| crystal | system | theory | remark | d_H-O (new bond, final state) [angstrom] | d_O-Ti (new bond, final state) [angstrom] |
|---|---|---|---|---|---|
| adsorbate-free rutile TiO2(110) | reaction H2O → OH* + H* (dissociative adsorption), in-plane supercell area 1.15 nm² | r²SCAN+rVV10 | sensitive to the slab's thickness | 0.96 | 1.81 |